{"formula": "non-crystalline InGaZnO₄", "case": "O atom (bonded to 3 In and 1 Ga; to 2 In and 1 Ga without the defect; 3.85 Å from the defect) at interstitial H (charge +1; as a hydroxyl; nearest metals In at 2.4 Å, In at 2.7 Å, Zn at 2.8 Å, Ga at 2.8 Å and In at 2.9 Å)", "xc": "DFT (r2SCAN)", "remark": "such values missed their lab check; a learned potential made the glass", "¹⁷O quadrupolar coupling constant C_Q [MHz]": 2.54, "asymmetry ηQ of the quadrupole coupling tensor": 0.70}